WSi2 (tungsten disilicide) in I4/mmm, no. 139, (101) surface plane, outer planes as cut: Si/Si/W/Si at depths of 0.0/1.0/2.0/3.0 Å, axes: 3.2 × 3.2 × 7.9 Å | optB88-vdW//rev-vdW-DF2 (remark: not checked against measurements) | workfunction: 5.72 eV [experiment: WSi2 (I4/mmm): work function = 4.7 eV (approximate mid-value of reported values)]
regular Si-O bonding site near the all-amorphous interface of La2O3 on SiO2, 2.7 Å into the amorphous SiO2 from interface 1, total charge 0, reaction: Si-O + H2O → Si-OH + H-O | HISS (remark: one path at one site in one model; not checked against measurements) | ΔE = E_final − E_initial: -1.81 eV
Cl-covered Si(100)-p(2×1) with all dimers doubly occupied (one Cl per dimer Si), N atom (bonded to 2 C, and to Si of the surface) of intact adsorbed imidazole, surface concentration Γ = 0.85 nm⁻² | HSE06 ΔSCF on r2SCAN+rVV10 geometries (remark: not checked against measurements; a bond of the surface opens) | core-level N 1s binding-energy shift (relative to N bonded to 2 C in gaseous imidazole): 2.01 eV
reduced-density amorphous InGaZnO4 (ρ = 4.75 g cm⁻³), In atom (bonded to 4 O at 2.02 to 2.10 Å), no defects, quench #2 | r2SCAN with semicore states (remark: such values missed their lab check, which had only other elements; a learned potential made the glass) | nuclear quadrupole interaction constant C_Q(¹¹⁵In): -292 MHz
monoclinic HfO2(-111) hydroxylated to 2.3 bridged and 2.3 terminal OH groups/nm², surface Hf atom (bonded to 6 O, and to O of the adsorbate; 1.5 Å below the adsorbate-free surface's top heavy atom) beside intact adsorbed AlMe2(OiPr), surface concentration Γ = 0.76 nm⁻² | HSE06 ΔSCF on r2SCAN+rVV10 geometries (remark: its lab check passed, but had no case like this; less sure for a transition metal in a compound) | ΔBE(Hf 4f7/2) vs. the substrate peak: 0.16 eV
single gas-phase pair of neutral Cd atoms, lowest electronic state found, relative to the separated-atom limit | scalar-relativistic ωB97M-V (remark: not checked against measurements) | pair potential V(r) at r = 1.4 Å: 51.01 eV | pair potential V(r) at r = 1.5 Å: 33.93 eV | pair potential V(r) at r = 1.6 Å: 22.61 eV | pair potential V(r) at r = 1.8 Å: 10.24 eV | pair potential V(r) at r = 2 Å: 4.761 eV | pair potential V(r) at r = 2.2 Å: 2.256 eV
Ta3N5 in Cmcm, Ru on Ta's site, on the 8f site with 6 N neighbours at a mean 2.09 Å | r²SCAN | nearest-neighbour Ru–N distance, charge state -3: 2.01 angstrom | ruthenium displacement from the lattice site in the -3 charge state: 0.12 angstrom
a vacancy of Ta in amorphous Ru37Ta37N26, mean over sites | PBEsol on r2SCAN geometries (remark: not checked against measurements; a learned potential made the glass; only 2 sites gave a value; sites were chosen for an easy hop of the host's atom) | E_form with bulk Ta as the reference: 2.72 eV
thermal ALD of Rh on Rh(111) from [RhCl(CO)2]2, then O2, then CH3OH, doses: 10 Pa for 2 s then 100 Pa for 10 s then 100 Pa for 10 s, with 5 s purges | a mean-field microkinetic model on r2SCAN+rVV10//rev-vdW-DF2 (worse than guessing on published processes) (remark: this model missed its lab check; the model has no sink for the precursor's carbon, so any that stays limits growth; the slab's lower magnetic state isn't used; self-limited growth; growth may be false, as it's under a layer whose volatility is assumed) | net Rh GPC at 300 °C: 2.0 atoms/nm²
aqueous Si-O scission with OH⁻ as the etching species (Si(OH)2F-OSiH3 cluster for SiO2), 1 further explicit water, etchant at 1 mol/L, associative path | ωB97M-V/SMD//B3LYP-D4 (remark: this method missed its lab check; the change with temperature is unreliable; with so few waters the separated reactants lie too high, so the etchant seems too reactive) | largest free energy barrier at 80 °C measured from the reactants or any preceding minimum: 49.6 kJ mol⁻¹ | common logarithm of the transition-state theory (TST) rate per bond per second in 1 molar etchant at 80 °C: 5.5
gaseous Ta(NtBu)(OH)3, name: (tert-butylimido)trihydroxotantalum | PBE0-D3(BJ)//ωB97X-D3(BJ) (remark: not checked against measurements) | ionisation energy (vertical): 8.80 eV | AIE: 7.94 eV
Mo3Al in Pm-3n, antisite disorder, long-range order parameter 0.75, where 1 is ordered and 0 random, atoms at rest, averaged over directions | PBEsol + Kubo-Greenwood (remark: not checked against measurements) | residual resistivity ρ0: 116 μΩ-cm
a-In2O3, O atom (of a hydroxyl; neighbours In at 2.27 Å (which has 6 O), In at 2.33 Å (6 O); H at 0.978 Å; 0.98 Å from the defect) at interstitial H (charge +1; as a hydroxyl; nearest metals In at 2.6 Å, In at 2.8 Å, In at 2.9 Å, In at 3.2 Å and In at 3.3 Å), broadening width 1 eV, energies corrected to reproduce the experimental peak in ZnO | LAK with a full core hole on r2SCAN geometries (remark: such values missed their lab check; a learned potential made the glass) | E_onset (O K-edge, σ = 0.25 Mb): 533.02 eV | centre of gravity of the oxygen K-edge X-ray absorption spectrum over 528–548 eV: 538.38 eV | O K-edge XANES peak energy (peak 1 of 2): 535.6 eV | energy position of oxygen K-edge XANES peak 2 of 2: 539.0 eV
BPSG dielectric containing three boron and two phosphorus atoms per 14 silicon atoms (represented by Si28B6P4O75), reaction P=O + H2O → P(OH)-OH of one molecule with one P=O bond, one site chosen for a low-lying TS, bond length 1.46 Å, attacked P neighbors: 4 O, double-bond O neighbors: 1 P | r2SCAN+rVV10 (remark: this method missed its lab check on reaction energies; the glass is a bond-switching model; other bonds change too) | G(products) − G(reactants) at 25 °C with each gas at 1 bar: 0.52 eV | G(products) − G(reactants) at 400 °C with each gas at 1 bar: 1.19 eV | G(products) − G(reactants) at 900 °C with each gas at 1 bar: 2.06 eV
amorphous oxide with a metal composition of In:Ga:Zn = 1:2:1, Zn atom (bonded to 4 O; 3.40 Å from the defect) at an O vacancy (charge 0; the missing O was bonded to 1 In, 1 Ga and 1 Zn; nearest metals Ga at 1.6 Å, Zn at 1.8 Å, In at 2.0 Å, Zn at 3.4 Å and Ga at 3.5 Å) | LAK on r2SCAN geometries (remark: such values missed their lab check; a learned potential made the glass) | ⁶⁷Zn quadrupolar coupling constant C_Q: 16.5 MHz
reaction 9/4 MoSi2(s) + Mo(PF3)6(g) → 11/4 MoP2(s) + 1/2 MoP(s) + 9/2 SiF4(g) | RPBE//rev-vdW-DF2 (remark: this method missed its lab check, putting depositions too far uphill) | ZPE-uncorrected reaction energy (electronic energies only): -13.53 eV | reaction free energy at 200 °C with each gas at 1 bar: -15.99 eV | reaction free energy at 300 °C with each gas at 1 bar: -16.45 eV | reaction free energy at 400 °C with each gas at 1 bar: -16.91 eV
gaseous MoCl(OMe)⁻, sextet, anion of: chloro(methoxo)molybdenum | ωB97X-D3(BJ) | net Hirshfeld charge on the Mo atom: 0.05 e | net Hirshfeld charge on the Cl atom: -0.53 e | charge on the MeO ligand from Hirshfeld population analysis: -0.52 e | Hirshfeld spin density on Mo: 4.66 | Hirshfeld spin density on Cl: 0.15 | OCH3 group spin population (Hirshfeld): 0.19
Sc-doped m-Hf0.5Zr0.5O2 (P21/c), 6.25 cat% Sc, with 1.56% compensating O vacancies, lattice-matched to the polar phase's (001) plane under -2% biaxial strain, own minimum-energy orientation, cation disorder from a single Hf15Zr15Sc2O63 SQS | r²SCAN (remark: not checked against measurements) | total energy relative to the ferroelectric orthorhombic (Pca2_1) film: -43.2 meV per formula unit
short-circuited SrRuO3/PbTiO3/SrRuO3 (001) capacitor with a tetragonal P4mm film and SrO-terminated electrodes, 17 cation planes thick, ending in TiO2, cubic perovskite SrRuO3 strained to fit the film, abrupt single-domain model, with Al in place of all the outermost cations at its top interface, polarized toward the top interface, reached by spontaneous reversal from the opposite polarity, planes counted from the interface that the polarization points away from | r2SCAN+rVV10 (remark: not checked against measurements) | DOS(EF) of cation plane 7: 2.6e-06 per eV per cation | DOS(EF) of cation plane 8: 5.3e-06 per eV per cation | DOS(EF) of cation plane 9: 5.1e-07 per eV per cation | DOS(EF) of cation plane 10: 1.1e-06 per eV per cation | DOS(EF) of cation plane 11: 1e-06 per eV per cation | DOS(EF) of cation plane 12: 2.5e-06 per eV per cation
amorphous oxide of In and Zn in the atomic ratio 2:1, Zn atom (bonded to 4 O; 2.18 Å from the defect) at interstitial H (charge -1; as a hydroxyl; nearest metals Zn at 2.2 Å, In at 2.6 Å, Zn at 2.9 Å, In at 3.1 Å and In at 3.1 Å) | r²SCAN (remark: not checked against measurements; a learned potential made the glass; the structure isn't a minimum in HSE06; it may ionize in a larger cell; metals trap two of the electrons, and in HSE06 such forms are almost never as stable as charge +1; includes a lasting rearrangement of the glass; without the cell's charged background, about 0.2 eV higher per unit of positive charge; with the core hole its sign may differ) | initial-state Zn 1s core-level binding energy shift relative to the Zn average in the defect-free film: 0.19 eV | Zn 1s binding energy shift without final-state effects, relative to the same atom in the absence of the defect: 0.11 eV
gadolinium- and silicon-doped Pca2_1 HfO2 with the two dopants on 6.25% and 3.12% of the cation sites respectively and 1.56% of the O sites vacant for charge compensation, unstressed, one Hf29Gd2SiO63 SQS, uniform polarization inversion, polar → tetragonal → reversed polar | r2SCAN+rVV10 (remark: 4f levels left out) | volume per cation at the transition state: 33.58 Å3 | calculated energy band gap (at the transition state): 4.31 eV
the aqueous conversion of [Ru(C7H4O3)(H2O)4]⁺ (octahedral, doublet, ligand bound by 1 carboxyl O and 1 phenolic O) to [Ru(C7H5O3)(OH)(H2O)4]⁺ (octahedral, doublet, ligand bound by 1 carboxyl O, protonated at phenolic O), balanced by liquid water; ligand, in any protonation state: salicylate | LC-ωPBE-D3(BJ)/SMD//B3LYP-D4 with no outer waters (remark: not checked against measurements) | ΔG° at 25 °C: 14.9 kJ mol⁻¹
adsorbed Ni atom on Si-terminated NiSi(101) (MnP type), surface atoms displaced to the lowest-energy structure found in the as-cut cell | RPBE (remark: the same calculation in r2SCAN missed its lab check on pure metals' adatoms; may depend on the cell's size; this form of the face wouldn't be stable in equilibrium) | migration barrier along [010]: 0.61 eV | hopping barrier along [010] measured from the deepest metastable state on the hop path: 0.43 eV | migration energy Em for motion across [010]: 1.20 eV
TiN(001)/m-HfO2(010)/TiN(001) stack with 7.5 extra O atoms per nm², Hf atom (bonded to 7 O at 2.01 to 2.23 Å; 3.4 Å from the defect's centre; 3.7 Å into the monoclinic HfO2(010) from the electrode's outer plane) at La on Hf's site (3.0 Å into the monoclinic HfO2(010) from the electrode's outer plane) in a stack | PBEsol ΔSCF on r2SCAN geometries (remark: atoms' shifts narrowly missed their lab check; one small model of the interface; includes a wider rearrangement of the stack; the oxide's binding energies are probably too high) | shift in Hf 4f core-electron binding energy (CEBE) on going from HfF4 gas (vacuum-level zero) to the solid (Fermi-level zero): -9.57 eV
gaseous Zn(Me-amd), name: (N,N'-dimethylacetamidinato)zinc | B2GP-PLYP-D3(BJ)//ωB97X-D3(BJ) (remark: not checked against measurements) | ionisation energy (vertical): 6.75 eV | AIE: 6.50 eV | electron affinity (vertical): 0.54 eV | adiabatic electron affinity including structural rearrangement of the anion: 1.33 eV | vertical detachment energy of the rearranged anion: 2.39 eV
TaN (tantalum mononitride) in P-6m2, no. 187, (0001) surface plane, WC-type structure, 17.3 Å slab, with a stepped cut in a cell of 2.94 × 5.09 Å, for the Ta atom 1.04 Å below the outermost atom | r²SCAN (remark: r2SCAN probably overstates the clean faces' magnetism) | Bader charge: 1.57 e | shortest tantalum-nitrogen distance: 2.033 angstrom
WOCl* → WCl* + O* on W(110) | RPBE//rev-vdW-DF2 (remark: this method puts whole depositions too far uphill) | reaction energy at infinite separation of the adsorbed species: -0.08 eV
beta-silicon nitride in P63/m, no. 176, substitutional Au impurity at the Si site (Au_Si), net magnetization 0 μB (q = -1), 1 μB (q = -2), metastable geometry for q = -2 | HISS (remark: the spin is unsure; a lower electronic state was found; such values missed their lab check) | vertical emission energy for radiative capture of an electron by the defect in charge state -1: 3.16 eV | vertical photoionization energy for electron emission from charge state -2: 4.88 eV | vertical emission energy for radiative capture of a hole by the defect in charge state -2: 1.74 eV | vertical optical ionization energy, hole to the valence band, initial charge state -1: 3.47 eV
gaseous Au(CNMe), name: (methyl isocyanide)gold | binary-encounter-Bethe (BEB) theory on Hartree-Fock orbitals with an ωB97M-V threshold (remark: not checked against measurements; Hartree-Fock's electronic state may differ from DFT's) | total EI cross section (8 eV): 0.550 Å² | total EI cross section (10 eV): 1.09 Å² | total EI cross section (12 eV): 1.67 Å² | total EI cross section (15 eV): 3.05 Å² | total EI cross section (20 eV): 5.40 Å² | total EI cross section (30 eV): 8.90 Å²
reaction 2 Ni(CH2CHCH2)2(g) + 6 Al(CH3)2Cl(g) → Ni2Al3(s) + 3 Al(CH3)Cl2(g) + 21/2 C2H2(g) + 13 H2(g) | optB88-vdW//rev-vdW-DF2 (remark: this method missed its lab check, putting depositions too far uphill) | ZPE-uncorrected reaction energy (electronic energies only): 23.84 eV | reaction free energy at 200 °C with each gas at 1 bar: 10.05 eV | reaction free energy at 300 °C with each gas at 1 bar: 7.78 eV | reaction free energy at 400 °C with each gas at 1 bar: 5.47 eV
non-polar orthorhombic (Pbcn) HfO2 with La on 3.12% of the cation sites, Sc on 3.12% of the cation sites and compensating vacancies on 1.56% of the O sites, stress-free, one quasi-random Hf30LaScO63 cell | r²SCAN (remark: not checked against measurements) | shortest edge length of the pseudo-cubic unit cell: 4.933 angstrom | second-longest pseudocubic lattice parameter: 5.228 angstrom | longest pseudocubic lattice constant: 5.707 angstrom
gaseous ZrF4⁻, doublet, anion of: zirconium tetrafluoride | ωB97X-D3(BJ) | ZPE correction: 0.178 eV | lowest harmonic vibrational frequency: 81 cm-1 | largest harmonic wavenumber: 554 cm-1